{"formula": "AuThTe", "sg": "P4/nmm, #129", "xc": "r2SCAN+rVV10", "magnetic moment per atom [μB per atom]": 0.04}
{"formula": "CsSi3P3", "sg": "P2/m, #10", "xc": "r2SCAN+rVV10", "magnetic moment per atom [μB per atom]": 0.00}